Calculated properties

We ran HSE06 on YScAlN3 (P3m1) and found that its calculated smallest direct gap is 2.649 eV. When Sn3ZnO4 (C2/m) is calculated with PBE0, the calculated smallest direct gap is 2.229 eV. When ordered In0.2Al0.8P (R3m) (+1% uniaxial strain along [0001]) is calculated with PBE, the calculated smallest direct gap is 2.079 eV. We ran LAK on In2GaP3 (Cm) and found that its calculated smallest direct gap is 1.783 eV. We ran PBE on CaSrHf2O6 (Amm2) and found that its calculated smallest direct gap is 4.060 eV. When Sc2InN3 (P-3m1) (+2.4% shear strain between [0001] and [1-100]) is calculated with HSE06, the calculated smallest direct gap is 2.197 eV. We ran RPBE on M-type lutetium tantalate (C2/c) and found that its calculated smallest direct gap is 4.235 eV. We ran LDA (VWN) on a sheet of Pb2SSe and found that its calculated smallest direct gap is 1.222 eV. As measured, SiC (3C, F-43m) has a smallest direct gap of 6.0 eV (298 K). When wurtzite silicon carbide is calculated with PBE, the calculated smallest direct gap is 3.942 eV. When GeSiO4 (P2) is calculated with PBEsol, the calculated smallest direct gap is 4.260 eV. We ran PBE+D3 on GeSi2N4 (Imma) and found that its calculated smallest direct gap is 1.833 eV. We ran HSE06@PBE on WHfSi2O8 (Imm2) (-1% biaxial strain in the (001) plane) and found that its calculated smallest direct gap is 1.663 eV.